When N incorporated on the O sublattice next to Sr incorporated on the Hf sublattice in monoclinic HfO2 [P21/c] (charge +2, spin 1/2, on the O site with 3 Hf at a mean 2.08 Å, about C1 symmetry, nucleus: O with 1 N at 1.34 Å, 2 Hf at 2.14 to 2.36 Å and 1 Sr at 2.37 Å, 1.34 Å from the atom with the most spin) is calculated with r²SCAN on HSE06 geometries (remark: in a test radical the isotropic part was over 25% off the all-electron value), the isotropic hyperfine parameter a for ¹⁷O is -23.5 MHz and the anisotropic part b of the ¹⁷O hyperfine interaction (A∥ = a_iso + 2b) is -25.0 MHz.